Simulation summary

## Ca3Cu4Zn4 (Immm), spin-orbit: if heavy
r²SCAN results
logarithmic mean energy of the phonons that couple in r2SCAN, with any correction for spin-orbit coupling: 10.5 meV
product of λ and the phonons' mean square energy: 69.2 meV²

## triclinic Bi3W2SbO12 (P1, no. 1)
r²SCAN+rVV10 results
net magnetic moment: 0.00 μB/atom

## Zn3Te2Se (Imm2), temperature: 900, bands: hse06, carriers: holes, doping: 19
r²SCAN's bands fitted to HSE06's (with spin-orbit coupling) results
band gap of the bands used, in HSE06 with spin-orbit coupling: 1.91 eV

## Ti4O5 (I4/m), wavelength: 633, thickness: 10
r²SCAN, for the best-conducting or the mean polarisation results
energy of the lowest plasmon for the best-conducting or the mean polarisation: 3.60 eV

## CaFe2O4 (Pnma)
r²SCAN results
largest atomic moment: 3.84 μB
magnetisation: 0.00 T
lead of parallel spins over the best other order: -151 meV per magnetic atom
measured: ordered moment 4 μB (for Fe, 4.2 K)

## cubic W4Ni2C (Fd-3m, no. 227)
r²SCAN results
width of the hyperbolic range of photon energy: 0.00 eV
chroma C*: 4
lightness L*: 79.5
redness a*: 0.00
yellowness b*: 4
least plasma energy over polarisations: 3.66 eV

## monoclinic AuIn3O6 (C2/m, no. 12)
HSE results
theoretical band gap: 1.30 eV

## hexagonal PbTa3S6 (P63/mcm, no. 193)
r²SCAN results
spin polarisation of the current, negative for the minority spin: 0.00 %
lowest plasma frequency of any direction: 0.60 eV
highest plasma frequency of any direction: 2.76 eV
resistivity times mean free path: 38.6 10⁻¹⁶ Ω m²
resistivity times mean free path, along the best axis: 26.4 10⁻¹⁶ Ω m²
resistivity times mean free path, along the worst axis: 548.9 10⁻¹⁶ Ω m²

## rhombohedral Na5Ca2 (R-3m, no. 166)
GGA-PBEsol results
theoretical band gap: 0.00 eV

## La3Pd6Al2 (Im-3m)
r²SCAN results
density: 8.13 g/cm³
energy above competing phases: 35 meV/atom
cohesive energy: 4.83 eV/atom
states at Fermi level: 0.38 per eV per atom

## rhombohedral Mg3Al2Se6 (R3, no. 146)
TASK results
theoretical excess of the least direct gap over the band gap in TASK: 0.01 eV

## tetragonal KGaTe2 (I-42d, no. 122)
HSE results
theoretical least direct gap: 2.13 eV